DFT results

MgRu4FeGa2 (P4/mmm), neutral antisite Mg on the Ga sublattice (Mg(Ga)) (8-fold site), 32-atom cell by r²SCAN (remark: not the ground state) → mean density of states in a window of roughly ±0.4 eV centred on EF 0.791 states/eV per atom, degree of spin polarisation around EF 18.64 %, total spin moment per cell 8.196 μB, maximum local spin moment 2.686 μB
AlB2-type YB2 (P6/mmm) by mBEEF → mean density of states in a window of roughly ±0.4 eV centred on EF 0.281 states/eV per atom
AuNi5Se8 (F-43m), neutral Se vacancy (V(Se)) (next to 4 Ni), 28-atom cell by r²SCAN → mean density of states in a window of roughly ±0.4 eV centred on EF 0.564 states/eV per atom
Mo2CrPtN (P4/mmm), neutral Mo vacancy, 30-atom cell by SOGGA11 → mean density of states in a window of roughly ±0.4 eV centred on EF 0.968 states/eV per atom, degree of spin polarisation around EF -0.39 %, total spin moment per cell 6.048 μB, maximum local spin moment 1.326 μB
Rh2Ni2AsP (P4mm), neutral antisite Rh on the As sublattice (Rh(As)), 24-atom cell by OFR2 (remark: doubtful: the average over energy may be far from the value at the Fermi level itself, and can even change the other way) → mean density of states in a window of roughly ±0.4 eV centred on EF 0.678 states/eV per atom
Mg3Ga (Pmmn) by HSE (remark: doubtful) → mean density of states in a window of roughly ±0.4 eV centred on EF 0.347 states/eV per atom
Sn4S5 (I4/m) by HSE → mean density of states in a window of roughly ±0.4 eV centred on EF 0.332 states/eV per atom
As9Se2S4 (P-1) by HSE06+D3(BJ) → mean density of states in a window of roughly ±0.4 eV centred on EF 0.321 states/eV per atom
LaMnRuC2 (I-4m2), neutral Mn vacancy (V(Mn)), 25-atom cell by r²SCAN (remark: doubtful: the average over energy may be far from the value at the Fermi level itself, and can even change the other way) → mean density of states in a window of roughly ±0.4 eV centred on EF 0.491 states/eV per atom
BaMg6Sn2 (P4/mmm) by r2SCAN+SOC → mean density of states in a window of roughly ±0.4 eV centred on EF 0.300 states/eV per atom
Ag2Cu3In (P3m1) by SG4 → mean density of states in a window of roughly ±0.4 eV centred on EF 0.318 states/eV per atom
Au3InSnBi (R3), neutral Au vacancy (V(Au)), 24-atom cell by GGA-PBEsol → mean density of states in a window of roughly ±0.4 eV centred on EF 0.418 states/eV per atom